Compound  Space group  System  expt.  Functional  Remark  Work function [eV]
ruthenia (100)  P4$_{2}$/mnm  thickness t = 11.2 Å  RuO2 (tetragonal, P42/mnm): work function 5.2 eV  DFT-PBEsol  -  5.7
Ti5C2N3  C2/m  (100) surface, 13.1 Å film  -  DFT-PBE  -  4.2
FeTi$_{2}$S$_{4}$ (001)  C2/m  thickness t = 15.2 Å  -  DFT-PBEsol  -  5.0
PdNiSi$_{2}$ (001)  P2$_{1}$/m  thickness t = 11.7 Å  -  rev-vdW-DF2  -  4.8
AuInSn2  P4/mmm  (110) surface, 4.8 Å film  -  DFT-r2SCAN  -  4.3
hexagonal PtPb (11$\bar{2}$0)  -  thickness t = 8.6 Å  -  DFT-PBEsol  -  4.4
ordered TaAs$_{0.5}$P$_{0.5}$ (11$\bar{2}$0)  P$\bar{6}$m2  thickness t = 6.6 Å  -  DFT-PBEsol  -  4.5
Ni$_{3}$AuIn$_{2}$ (100)  I4mm  thickness t = 5.8 Å  -  DFT-PBEsol  -  4.6
RuOCl$_{2}$  -  2D sheet, -1% in-plane biaxial strain  -  LDA+U  -  5.9
TaTiB$_{2}$ (10$\bar{1}$0)  R$\bar{3}$m  thickness t = 5.6 Å  -  DFT-PBE  -  4.0
TiGeSi (110)  Fdd2  thickness t = 10.6 Å  -  DFT-PBEsol  -  4.3
TiSi2-type titanium digermanide (100)  -  thickness t = 3.8 Å  -  DFT-PBE  -  4.1
ZrSeTe  P3m1  2D sheet, 2L  -  PBE+D3(BJ)  doubtful  4.9
Sn$_{2}$GeS$_{2}$Se$_{4}$  -  As-on-Se substitution (site 1 of 4) in a sheet, dopant: As, 12.5%  -  DFT-PBE  doubtful  4.6
elemental potassium (001)  Im$\bar{3}$m  thickness t = 7.8 Å  K (Im-3m): work function 2.25 eV (approximate, photoelectric threshold)  DFT-r2SCAN  -  2.1
W$_{2}$MoSi$_{6}$ (001)  C222  thickness t = 19.8 Å  -  DFT-PBE  -  4.3
Tl2O  -  neutral Tl vacancy in a sheet, 36-atom cell  -  DFT-r2SCAN  -  5.0
Ni3Sn  Pmmn  (100) surface, 4.2 Å film  -  DFT-PBE  -  4.7
Au2AgSn  P-6m2  (11-20) surface, 8.3 Å film  -  PBE+D3(BJ)  -  4.3
RuIrSi2  P4/mmm  (110) surface, 6.3 Å film  -  DFT-r2SCAN  -  5.0
ZrRuP  Pnma  (010) surface, 7.7 Å film  -  DFT-PBEsol  -  4.2
L10 NiZn (110)  -  thickness t = 9.4 Å  -  DFT (LDA)  -  4.5
InP  P63/mmc  (10-10) surface, 6.7 Å film  InP (zincblende, F-43m): work function 4.65 eV (5e+15 carriers per cm³, 300 K, n-type, photoemission)  DFT-PBE  -  5.3
PtPdSi2  Pmn21  (100) surface, 10.6 Å film  -  DFT-PBEsol  -  4.9